Calculated properties

formula, space group, functional, remark, enthalpy of mixing ΔH_mix from the P-1 end members ScSeO₃F and ScSeO₃Cl [meV per atom]
Sc2Se2O6ClF, Pm, WC, doubtful: it includes the strain energy of another functional's geometry, 49.01